Calculated properties

O⁺ elimination from HfO(OH)2⁺ in vacuum to yield Hf(OH)2 was studied in ωB97M-V//ωB97X-D3(BJ) (remark: not checked against measurements), where its E_diss at 0 K equals 11.47 eV.

the gas-phase dissociation TeBr2⁻ → TeBr⁻ + Br was studied in ωB97M-V//ωB97X-D3(BJ) (remark: not checked against measurements), where its E_diss at 0 K equals 2.32 eV.

the gas-phase dissociation NHCl2⁻ (in loosely held pieces) → NCl2 + H⁻ was studied in ωB97M-V//ωB97X-D3(BJ) (remark: not checked against measurements), where its E_diss at 0 K equals 4.88 eV.

the gas-phase dissociation SiMe3(iBu)⁺ → SiMe2(iBu)⁺ + CH3 was studied in ωB97M-V//ωB97X-D3(BJ) (remark: not checked against measurements), where its E_diss at 0 K equals 1.04 eV.

Within ωB97M-V//ωB97X-D3(BJ), the fragmentation of gaseous TaF2(NH2)⁺ to TaF(NH2)⁺ and a neutral F atom (remark: not checked against measurements; a ground state's spin is unsure) is found to have an E_diss at 0 K of 6.65 eV.

Within ωB97M-V//ωB97X-D3(BJ), F⁻ formation from gas-phase CFClI2⁻ by neutral loss of CClI2 (remark: not checked against measurements) is found to have an E_diss at 0 K of 2.73 eV.

Br⁺ loss from the rearranged gas-phase SiHBrI2⁺ ion to give SiHI2 was studied in ωB97M-V//ωB97X-D3(BJ) (remark: not checked against measurements), where its E_diss at 0 K equals 6.11 eV.

F⁻ formation from gas-phase RhF(CO)3⁻ by neutral loss of Rh(CO)3 was studied in ωB97M-V//ωB97X-D3(BJ) (remark: not checked against measurements), where its E_diss at 0 K equals 2.17 eV.

Within ωB97M-V//ωB97X-D3(BJ), O⁺ elimination from CrOCl2⁺ in vacuum to yield CrCl2 (remark: not checked against measurements; unsure, as CCSD(T) disagrees) is found to have an E_diss at 0 K of 7.45 eV.

the gas-phase dissociation AlCl(OSiMe3)⁺ (rearranged) → Al(OSiMe3)⁺ + Cl was studied in ωB97M-V//ωB97X-D3(BJ) (remark: not checked against measurements), where its E_diss at 0 K equals 4.86 eV.

Within ωB97M-V//ωB97X-D3(BJ), the fragmentation of gaseous PdO(OH)⁺ to Pd(OH)⁺ and a neutral O atom (remark: not checked against measurements; unsure, as CCSD(T) disagrees; spin-contaminated) is found to have an E_diss at 0 K of 1.49 eV.

Within ωB97M-V//ωB97X-D3(BJ), the gas-phase dissociation SiFClBr⁻ → SiClBr⁻ + F (remark: not checked against measurements) is found to have an E_diss at 0 K of 6.27 eV.

Within ωB97M-V//ωB97X-D3(BJ), the gas-phase dissociation As(OEt)⁻ → As + OEt⁻ (remark: not checked against measurements) is found to have an E_diss at 0 K of 2.02 eV.

loss of neutral SiCl3 from Hf(SiCl3)Cl3⁻ to form HfCl3⁻ in the gas phase was studied in ωB97M-V//ωB97X-D3(BJ) (remark: not checked against measurements), where its E_diss at 0 K equals 3.48 eV.

Within ωB97M-V//ωB97X-D3(BJ), the gas-phase dissociation AlH(OH2)⁺ → Al(OH2) + H⁺ (remark: not checked against measurements; a structure keeps a stray imaginary mode) is found to have an E_diss at 0 K of 9.74 eV.

the gas-phase dissociation SiMe3(OPh)⁺ → SiMe3 + OPh⁺ was studied in ωB97M-V//ωB97X-D3(BJ) (remark: not checked against measurements), where its E_diss at 0 K equals 5.12 eV.

F⁻ formation from gas-phase GaFI⁻ by neutral loss of GaI was studied in ωB97M-V//ωB97X-D3(BJ) (remark: not checked against measurements), where its E_diss at 0 K equals 3.01 eV.

Within ωB97M-V//ωB97X-D3(BJ), the gas-phase dissociation AlH2(NHtBu)⁻ → AlH2 + NHtBu⁻ (remark: not checked against measurements; the ion is at best metastable) is found to have an E_diss at 0 K of 3.49 eV.

the gas-phase dissociation n-C3F7OCH3⁺ (in loosely held pieces) → n-C3F7 + OCH3⁺ (rearranged) (parent molecule: heptafluoropropyl methyl ether) was studied in ωB97M-V//ωB97X-D3(BJ) (remark: not checked against measurements), where its E_diss at 0 K equals 0.46 eV.

Within ωB97M-V//ωB97X-D3(BJ), the fragmentation of gaseous ScFCl2⁺ to ScCl2⁺ and a neutral F atom (remark: not checked against measurements) is found to have an E_diss at 0 K of 2.95 eV.

O⁺ elimination from PtOBr⁺ in vacuum to yield PtBr was studied in ωB97M-V//ωB97X-D3(BJ) (remark: not checked against measurements), where its E_diss at 0 K equals 7.10 eV.

the gas-phase dissociation GeCl3(NEt2)⁺ → GeCl2(NEt2) + Cl⁺ was studied in ωB97M-V//ωB97X-D3(BJ) (remark: not checked against measurements; the ion is at best metastable), where its E_diss at 0 K equals 8.52 eV.

the reaction BI⁺(g) → B(g) + I⁺(g) was studied in ωB97M-V//ωB97X-D3(BJ) (remark: not checked against measurements), where its E_diss at 0 K equals 4.40 eV.

Within ωB97M-V//ωB97X-D3(BJ), the gas-phase dissociation SnMeF2⁺ → SnF2⁺ + CH3 (remark: not checked against measurements) is found to have an E_diss at 0 K of 3.47 eV.

the gas-phase dissociation SiF3Br⁺ → SiF3 + Br⁺ was studied in ωB97M-V//ωB97X-D3(BJ) (remark: not checked against measurements), where its E_diss at 0 K equals 4.49 eV.

the Al(CF3)⁻ + Cl dissociation channel of isolated Al(CF3)Cl⁻ was studied in ωB97M-V//ωB97X-D3(BJ) (remark: not checked against measurements), where its E_diss at 0 K equals 5.26 eV.

Within ωB97M-V//ωB97X-D3(BJ), I⁺ loss from the rearranged gas-phase CI4⁺ ion to give CI3 (remark: not checked against measurements) is found to have an E_diss at 0 K of 2.88 eV.

the fragmentation of gaseous RhF2(OH)⁺ to RhF(OH)⁺ and a neutral F atom was studied in ωB97M-V//ωB97X-D3(BJ) (remark: not checked against measurements; a ground state's spin is unsure), where its E_diss at 0 K equals 2.09 eV.

Within ωB97M-V//ωB97X-D3(BJ), the neutral loss of Cl from rearranged gaseous RuOCl4⁺ yielding the fragment ion RuOCl3⁺ (remark: not checked against measurements) is found to have an E_diss at 0 K of 1.31 eV.

Within ωB97M-V//ωB97X-D3(BJ), O⁻ formation from gas-phase AsO(OH)⁻ by neutral loss of As(OH) (remark: not checked against measurements) is found to have an E_diss at 0 K of 4.99 eV.

Within ωB97M-V//ωB97X-D3(BJ), the gas-phase dissociation YCl2Br⁻ → YCl2 + Br⁻ (remark: not checked against measurements) is found to have an E_diss at 0 K of 2.89 eV.

the gas-phase dissociation InF2Br⁻ → InFBr + F⁻ was studied in ωB97M-V//ωB97X-D3(BJ) (remark: not checked against measurements), where its E_diss at 0 K equals 3.52 eV.